Within r2SCAN meta-GGA, a Ga atom (bonded to 4 O; 3.58 Å from the defect) at an O vacancy holding one H (charge +1; as H on metal; the missing O was bonded to 2 Ga and 1 Zn; nearest metals Zn at 1.9 Å, Ga at 2.0 Å, Ga at 3.1 Å, Zn at 3.3 Å and Zn at 3.5 Å) in amorphous gallium-zinc oxide (1:1 Ga:Zn) (remark: such values missed their lab check; a learned potential made the glass) is found to have a ⁷¹Ga NMR quadrupolar coupling parameter C_Q of 18.8 MHz and an asymmetry ηQ of the quadrupole coupling tensor of 0.66.

Within LAK on r²SCAN geometries, a Ga atom (bonded to 4 O at 1.83 to 1.88 Å) (the higher in coupling of 2 such) in amorphous indium-gallium oxide (1:5 In:Ga) (defect-free, melt-quenched sample 6) (remark: such values missed their lab check; a learned potential made the glass) is found to have a ⁷¹Ga NMR quadrupolar coupling parameter C_Q of 17.4 MHz.